Within r2SCAN meta-GGA, Ti2CGe (space group R3m, No. 160) is found to have a ρ of 5.614 g/cm³, a mean distance to the closest neighbouring atom of 2.271 Å, a lattice parameter a of 3.066 Å, a c lattice constant of 19.67 Å and a mean distance d_avg of the 3 nearest atoms from the Ti site of 2.115 Å. Experimentally, Ti2CGe (P63/mmc) has a density of 5.68 g/cm³ (theoretical density from lattice parameters).

Within r2SCAN meta-GGA, YAlWO6 (space group P312, No. 149) is found to have a ρ of 6.212 g/cm³, a mean distance to the closest neighbouring atom of 1.947 Å, a lattice parameter a of 5.009 Å, a c lattice constant of 4.868 Å and a mean distance d_avg of the 6 nearest atoms from the Y site of 2.297 Å.

Within r2SCAN meta-GGA, Fe2CoSn (space group F-43m, No. 216) is found to have a ρ of 9.022 g/cm³, a mean distance to the closest neighbouring atom of 2.586 Å, a lattice parameter a of 5.972 Å and a mean distance d_avg of the 8 nearest atoms from the Sn site of 2.586 Å.

Within HSE06 hybrid DFT, RbBaF3 (space group R3c) is found to have a ρ of 3.884 g/cm³, a mean distance to the closest neighbouring atom of 2.620 Å, a lattice parameter a of 6.886 Å, a c lattice constant of 17.48 Å and a mean distance d_avg of the 6 nearest atoms from the Rb site of 2.867 Å.

Ta2Se5 (space group C2/m, No. 12) was studied in r2SCAN meta-GGA, where its ρ equals 5.220 g/cm³, its mean distance to the closest neighbouring atom equals 2.414 Å, its lattice parameter a equals 10.14 Å, its length of lattice vector b equals 8.717 Å, its c lattice constant equals 6.882 Å and its cell angle beta (conventional cell) equals 127.7 °.

Within HSE06 hybrid DFT, ordered Mg0.25Cd0.75Te (space group P-4m2, No. 115) is found to have a ρ of 5.180 g/cm³, a mean distance to the closest neighbouring atom of 2.825 Å, a lattice parameter a of 4.628 Å, a c lattice constant of 13.05 Å and a mean distance d_avg of the 4 nearest atoms from the Cd site of 2.841 Å.

Li2SnGeSe4 (space group Cm, No. 8) was studied in HSE06 hybrid DFT, where its ρ equals 4.327 g/cm³, its mean distance to the closest neighbouring atom equals 2.470 Å, its lattice parameter a equals 8.670 Å, its length of lattice vector b equals 9.635 Å, its c lattice constant equals 6.261 Å and its cell angle beta (conventional cell) equals 130.1 °.

gadolinium orthogallate (space group C2/m, No. 12) was studied in GGA-PBEsol, where its ρ equals 7.221 g/cm³, its mean distance to the closest neighbouring atom equals 2.023 Å, its lattice parameter a equals 11.41 Å, its length of lattice vector b equals 3.275 Å, its c lattice constant equals 6.937 Å and its cell angle beta (conventional cell) equals 102.7 °.

lithium zinc iodide (space group Cmmm, No. 65) was studied in r2SCAN meta-GGA, where its ρ equals 4.622 g/cm³, its mean distance to the closest neighbouring atom equals 2.901 Å, its lattice parameter a equals 8.521 Å, its length of lattice vector b equals 11.92 Å, its c lattice constant equals 4.150 Å and its mean distance d_avg of the 6 nearest atoms from the Zn site equals 2.873 Å.

Al7As4Sb3 (space group R3m, No. 160) was studied in r2SCAN meta-GGA, where its ρ equals 3.954 g/cm³, its mean distance to the closest neighbouring atom equals 2.512 Å, its lattice parameter a equals 4.166 Å, its c lattice constant equals 71.58 Å and its mean distance d_avg of the 4 nearest atoms from the As site equals 2.507 Å.

Within r2SCAN meta-GGA, CdHg3Se2Te2 (space group Cmm2, No. 35) is found to have a ρ of 7.214 g/cm³, a mean distance to the closest neighbouring atom of 2.722 Å, a lattice parameter a of 9.029 Å, a length of lattice vector b of 9.031 Å, a c lattice constant of 6.365 Å and a mean distance d_avg of the 4 nearest atoms from the Cd site of 2.753 Å.

Within r2SCAN meta-GGA, Zn4Al (space group Cmmm, No. 65) is found to have a ρ of 5.917 g/cm³, a mean distance to the closest neighbouring atom of 2.579 Å, a lattice parameter a of 4.420 Å, a length of lattice vector b of 8.362 Å, a c lattice constant of 4.381 Å and a mean distance d_avg of the 11 nearest atoms from the Zn site of 2.798 Å.